1. boron adatom on the (111) surface of molybdenum: RPBE//rev-vdW-DF2 (remark: the same calculation in rev-vdW-DF2 missed its lab check) ΔE$_{form}$ (ref. BH$_3$(g) and H$_2$(g)) -1.04 eV
2. CCHCHCCCHO adsorbed on Rh(211): RPBE//rev-vdW-DF2 (remark: the same calculation in rev-vdW-DF2 missed its lab check) formation energy relative to CH$_4$(g), H$_2$O(g) and H$_2$(g) 8.70 eV
3. CHCC(ads) on Ru(10$\bar{1}$1): optB88-vdW//rev-vdW-DF2 (remark: the same calculation in rev-vdW-DF2 missed its lab check) ΔE$_{form}$ (ref. CH$_4$(g) and H$_2$(g)) 3.02 eV
4. F_O in a-InGaZnO$_4$, O site, host d(O–Zn) = 1.92, 1.95, 2.22 Å and d(O–In) = 2.09 Å, E$_F$ = E$_{CBM}$, μ = ½E(F$_2$) and ½E(O$_2$): HISS (remark: a learned potential made the glass; not checked against measurements; one site in one model) charged-state formation energy (q = +1) -0.81 eV
5. CH$_3$CO(ads) on Ir(111): rev-vdW-DF2 (remark: this method missed its lab check) formation energy relative to CH$_4$(g), H$_2$O(g) and H$_2$(g) 1.29 eV